{"formula": "Co at the (10-12)[1-210] symmetric tilt grain boundary in hcp Ru", "case": "substituting for Ru, 5.84 solute atoms per nm²", "xc": "PBEsol + Landauer transport", "remark": "the same calculation in r2SCAN missed its lab check on pure metals' clean boundaries; what a magnetic solute adds depends strongly on the functional; the functionals differ on the solute's moment; may not be converged", "specific resistance added to the clean boundary's [fΩ m²]": -0.065, "specific resistance [fΩ m²]": 0.479, "mean electron reflection probability [%]": 45.3, "Landauer conductance per area [×10¹⁵ S/m²]": 0.9472}